Simulation summary

Crystal, Symmetry, Case, Method, Result
tetragonal Bi4CdLa2, "I-4m2, tetragonal", spin polarization neglected, r²SCAN, formation energy per atom -0.75 eV/atom
rhombohedral LuRb3Br6, "R-3c, rhombohedral", -, GGA-PBE, calculated band gap 4.37 eV